Computed values

PBE run on Pd (Fm-3m), at 4 GPa finished: calculated band-gap energy = 0.00 eV [experimental value: Pd (Fm-3m) at ambient pressure: band gap = 0 eV (a metal, no gap)]
PBE run on beryllium carbide (Be2C) (Fm-3m, no. 225), pressure: 5 GPa finished: calculated band-gap energy = 1.19 eV
PBE run on In2ScN3 (P-3m1, no. 164), in the unit cell of In2AlN3 finished: calculated band-gap energy = 1.48 eV
PBEsol run on β-cobalt aluminide, (001) in-plane biaxial strain of +1.6% finished: calculated band-gap energy = 0.00 eV [experimental value: unstrained CoAl (Pm-3m): band gap = 0 eV (metallic, no gap)]
SCAN run on K2Te (Fm-3m), -1% uniaxial strain along [001] finished: calculated band-gap energy = 2.53 eV
GW (G0W0@PBE) run on zinc-blende aluminum antimonide, pressure: 4 GPa finished: calculated band-gap energy = 1.63 eV [experimental value: AlSb (zincblende, F-43m) at ambient pressure: band gap = 1.58 eV (300 K)]
GW (G0W0@PBE) run on AlBN2 (Pm, no. 6), applied [010]–[100] shear of +3.6% finished: calculated band-gap energy = 2.99 eV
GW (G0W0@PBE) run on zinc-blende ZnS (F-43m), +6.75% shear strain between [001] and [110] finished: calculated band-gap energy = 3.12 eV [experimental value: ZnS (sphalerite, F-43m): band gap = 3.8 eV (p-type)]
GW (G0W0@PBE) run on rock-salt strontium oxide, (001) in-plane biaxial strain of +2.25% finished: calculated band-gap energy = 4.78 eV [experimental value: unstrained SrO (Fm-3m): band gap = 5.7 eV]
HSE06@PBE run on K3Li5S4 (P-43m) finished: calculated band-gap energy = 3.75 eV
PBEsol run on tetragonal rutile tin dioxide, (001) plane strained biaxially by +1.5%, remaining dimensions unchanged finished: calculated band-gap energy = 0.58 eV [experimental value: unstrained SnO2 (P42/mnm): band gap = 3.6 eV (0 K)]
WC run on Hf2N2S (P-3m1) finished: calculated band-gap energy = 0.79 eV